First-principles data

ωB97M-V/SMD//B3LYP-D4 with no outer waters predicts that [Ni(C$_6$H$_{15}$NO$_3$)(H$_2$O)$_2$]2+ (solvent: water) (octahedral, triplet, ligand bound by 3 alcohol OH and 1 amine N, protonated at coordinated alcohol O ×3; ligand, in any protonation state: triethanolamine) has a WBI(Ni–N_amine) of 0.23, a lowest Wiberg bond order from Ni to the ligand's alcohol OH of 0.15, a highest Wiberg bond order from Ni to the ligand's alcohol OH of 0.17, a WBI_min(Ni–OH2) of 0.15 and a greatest Ni–O$_w$ Wiberg index among the water ligands of 0.17.
r²SCAN+rVV10 predicts that the reaction O-H* + SiMe3(NHSiMe3) → O-SiMe2(NHSiMe3)* + CH4 (first ligand exchange) on a-SiO$_2$ slab with a surface OH concentration of 4.1 per nm² (calculated in a cell of 1.45 square nanometers) (remark: one patch of a glass that a learned potential made) has a μ$_{after}$ − μ$_{before}$ for the surface in this step (per cell, outward component, without any gaseous product) of 0.24 e Å.
r²SCAN on HSE06 geometries gives substitutional nickel in Si-I (charge -1, spin 1/2, about Cs symmetry, nucleus: Si with 1 Ni at 2.24 Å and 3 Si at 2.30 to 2.38 Å, 2.24 Å from the atom with the most spin) (remark: not the lowest state that a search found; the ground state is unsure) a Voronoi spin population of the atom of 0.011 electrons.
r²SCAN-D4//ωB97X-D3(BJ) gives the gas-phase dissociative electron attachment e⁻ + MoCp2Br → MoCpBr⁻ + Cp (remark: not checked against measurements) a reaction threshold energy from thermochemistry at 0 K of 2.67 eV.
HSE06 on r²SCAN geometries gives an O atom (neighbours Ga at 1.85 Å (which has 3 O), In at 2.10 Å (5 O), In at 2.14 Å (5 O); 2.1 Å from the defect) at an O vacancy (charge +1; the missing O was bonded to 3 In and 1 Ga; nearest metals Ga at 1.5 Å, In at 1.9 Å, In at 2.3 Å, In at 2.9 Å and Ga at 3.7 Å) in amorphous phase of In-Ga-Zn-O with 3:2:1 cation stoichiometry (remark: not checked against measurements; a learned potential made the glass; this form is never the stable one in HSE06) a ¹⁷O isotropic hfcc of -50.8 MHz, a ¹⁷O HFC tensor principal value of least magnitude of -40.3 MHz, an intermediate-magnitude principal value of the ¹⁷O hyperfine tensor of -40.8 MHz and a principal ¹⁷O hyperfine coupling constant of largest magnitude of -71.3 MHz.
rev-vdW-DF2 predicts that PhSH adsorbed on TiN(111), with a full layer of O in the places of the next N, and H on one O in three (coverage 1.08 × 10¹⁴ cm⁻², molecular state) (remark: not checked against measurements; an idealized termination) has an adsorbate binding energy E$_b$ (more negative = stronger binding) of -0.80 eV.
HSE06 ΔSCF on r²SCAN geometries predicts that an In atom (with a share of the trapped electrons; neighbours O at 2.24, 2.32, 2.33 and 2.45 Å; nearest metal Ga at 3.06 Å; 3.96 Å from the defect) at an O vacancy holding one H (charge -1; as H on metal; the missing O was bonded to 2 In and 1 Ga; nearest metals Ga at 2.1 Å, Ga at 2.3 Å, In at 2.6 Å, In at 2.8 Å and In at 3.5 Å) in amorphous InGaZnO$_4$ (a-InGaZnO$_4$) (remark: not checked against measurements; a learned potential made the glass; it may ionize in a larger cell; metals trap two of the electrons, and in HSE06 such forms are almost never as stable as charge +1; without the cell's charged background, about 0.2 eV higher per unit of positive charge) has an In 3d chemical shift in binding energy, referenced to the average of all In sites in the defect-free film of -1.22 eV.
r²SCAN gives a Ga atom (bonded to 4 O; 4.00 Å from the defect) at an O vacancy holding two H (charge 0; as two H on metals; the missing O was bonded to 4 Ga; nearest metals Ga at 1.6 Å, Ga at 2.1 Å, Ga at 2.3 Å, Ga at 2.3 Å and Ga at 3.2 Å) in amorphous indium-gallium oxide (1:2 In:Ga) (remark: not checked against measurements; a learned potential made the glass; with the core hole its sign may differ) an initial-state Ga 1s core-level binding energy shift relative to the Ga average in the defect-free film of 0.17 eV and an initial-state Ga 1s core-level binding energy shift relative to the same atom in the defect-free structure of 0.18 eV.
harmonic transition-state theory on RPBE//rev-vdW-DF2 gives decomposition of adsorbed CH$_3$CH to adsorbed CH$_3$ and adsorbed CH on Co/Si-terminated CoSi(100) a lg(k$_{fwd}$/s⁻¹) at 200 °C of 0.7, a lg(k$_{fwd}$/s⁻¹) at 300 °C of 3.0, a lg(k$_{fwd}$/s⁻¹) at 400 °C of 4.6 and a log10(k$_{rev}$/s⁻¹) at 300 °C, per site at unit coverages of 4.4.
B3LYP-D4/C-PCM with no outer waters gives aqueous [Hf(CO3)(OH)2(H2O)3] (pentagonal bipyramidal, singlet, ligand bound by 2 O; ligand, in any protonation state: carbonate) a max. harmonic vib. freq. of 3864 cm-1.
r²SCAN predicts that an O atom (bonded to 1 Ga and 3 Zn; 2.91 Å from the defect) at an O vacancy holding one H (charge -1; as H on metal; the missing O was bonded to 2 Ga and 1 Zn; nearest metals Ga at 1.7 Å, Zn at 1.8 Å, Ga at 2.5 Å, Zn at 3.1 Å and Zn at 3.3 Å) in amorphous gallium-zinc oxide (1:5 Ga:Zn) (remark: not checked against measurements; a learned potential made the glass; metals trap two of the electrons, and in HSE06 such forms are almost never as stable as charge +1; without the cell's charged background, about 0.2 eV higher per unit of positive charge; with the core hole its sign may differ) has an initial-state O 1s core-level binding energy shift relative to the O average in the defect-free film of -0.22 eV and an initial-state O 1s core-level binding energy shift relative to the same atom in the defect-free structure of -0.27 eV.
RPBE predicts that Mo (Im-3m) (fully relaxed (112)[11-1] shear deformation) has a true shear stress at a shear strain of 1.4% of 1.74 GPa, a true shear stress at a shear strain of 3.5% of 4.33 GPa, a true shear stress at a shear strain of 7% of 8.33 GPa, a true shear stress at a shear strain of 10.5% of 11.5 GPa, a true shear stress at a shear strain of 14% of 13.9 GPa and a true shear stress at a shear strain of 17.5% of 15.5 GPa.
LDA gives silicon-doped ZrO$_2$, monoclinic P21/c polymorph, 6.25% cation-site doping (polar-phase (001) in-plane lattice, ε$_∥$ = +2%, this phase in its lowest-energy epitaxial orientation, single quasirandom Zr$_{30}$Si$_2$O$_{64}$ supercell) (remark: not checked against measurements) a ⟨ε^S⟩, static relative permittivity of 18.8, a static relative permittivity perpendicular to the film, strain fixed, long and twofold axes in-plane of 20.7, an average ion-clamped dielectric constant ε$_∞$ of 5.17, a lowest principal low-frequency permittivity at constant strain, electronic plus ionic of 16.5, an ε$_2$^S (static, ε$_1$^S ≤ ε$_2$^S ≤ ε$_3$^S, principal values) of 19.2 and an ε$_{max}$^S (static, largest principal value) of 20.8.
ωB97M-V//ωB97X-D3(BJ) gives the gas-phase dissociative electron attachment e⁻ + ZnMe(CH2tBu) → Zn(CH2tBu)⁻ + CH3 (remark: not checked against measurements) a reaction threshold energy from thermochemistry at 0 K of 2.29 eV.
PBE0-D3(BJ)//ωB97X-D3(BJ) gives dissociative electron capture by gaseous HCOCl to give CHCl⁻ and atomic oxygen (remark: not checked against measurements) a reaction threshold energy from thermochemistry at 0 K of 6.49 eV.
CCSD(T)//PBE0-D3(BJ) gives the gas-phase reaction IrHCl2 → IrCl + HCl (remark: not checked against measurements; the saddle lies below the separated products; the program warned about an electronic state) a single-step enthalpy barrier at 298 K of 116.3 kJ mol⁻¹.